| compound | space group | system | functional | remark | result |
|---|---|---|---|---|---|
| Ge5PbSi4 | I-4m2, no. 119 | - | r²SCAN+SOC | doubtful | DOS within ~0.2 eV of EF 0.030 states/eV per atom |
| tin(II) oxide (SnO) | - | sheet, biaxial in-plane strain ε = +1% | DFT (LDA) | - | theoretical lowest direct bandgap 2.935 eV |